| crystal | symmetry | system | theory | result |
|---|---|---|---|---|
| Zn2Sn2P3Sb | C2 | neutral Zn vacancy, 32-atom cell | DFT-r2SCAN | avg. 1NN radial relaxation around the defect (+ outward, − inward) -0.474 Å; maximum host-atom displacement Δr$_{max}$ 1.956 Å |
| LiScSi2O6 | C2/c | (001) surface, 10.1 Å film | r²SCAN+D3(BJ) | ionisation energy 6.0 eV |